r2SCAN meta-GGA run on monoclinic Ca2Zn (C2/m) finished: calculated band gap = 0.00 eV
HSE06 hybrid DFT run on monoclinic CuH12I4N4 (C2/m) finished: calculated band gap = 2.47 eV